Relaxed structures from a DFT study of the gas-phase ligand exchange WH(CH3)5 + BH3 → WH2(CH3)4 + BH2CH3

They can include metastable forms and fragments. Learned potentials proposed many of the starting structures.

The products' complex (1 B, 5 C, 19 H and 1 W atoms, singlet), relaxed in ωB97X-D3(BJ):
26
pbc="F F F"
W 0.058 -0.367 0.165
C -0.892 0.502 1.927
H -0.081 1.13 2.35
H -1.738 1.167 1.699
H -1.204 -0.209 2.699
C -1.185 2.63 -1.753
H -1.761 2.392 -2.662
H -1.843 3.215 -1.091
H -0.348 3.28 -2.052
C 0.939 -1.579 1.76
H 1.299 -2.497 1.26
H 0.257 -1.879 2.566
H 1.827 -1.105 2.21
C 2.192 -0.257 -0.168
H 2.397 0.115 -1.186
H 2.755 -1.185 -0.008
H 2.587 0.493 0.542
C -0.483 -1.853 -1.267
H -1.55 -1.985 -1.486
H -0.121 -2.79 -0.809
H 0.066 -1.686 -2.209
H -1.058 -1.427 0.813
B -0.68 1.316 -1.052
H 0.123 0.555 -1.65
H -1.56 0.502 -0.623
H 0.003 1.521 0.023

The reactants' complex (1 B, 5 C, 19 H and 1 W atoms, singlet), relaxed in ωB97X-D3(BJ):
26
pbc="F F F"
W 0.127 -0.019 0.032
C -0.059 1.728 1.244
H 0.606 1.527 2.103
H 0.312 2.625 0.727
H -1.072 1.914 1.621
C -1.642 0.921 -0.831
H -2.155 0.344 -1.608
H -2.383 1.285 -0.111
H -1.147 1.793 -1.303
C 0.944 -1.614 1.156
H 1.711 -2.04 0.482
H 0.321 -2.414 1.564
H 1.488 -1.105 1.975
C 2.134 0.771 -0.157
H 2.132 1.704 -0.743
H 2.802 0.058 -0.667
H 2.574 0.996 0.828
C 0.445 -0.343 -2.054
H -0.427 -0.732 -2.593
H 1.248 -1.101 -2.086
H 0.812 0.564 -2.556
H -1.014 -1.487 -0.401
B -1.829 -1.411 0.608
H -1.268 -0.44 1.265
H -2.933 -1.107 0.249
H -1.727 -2.418 1.256
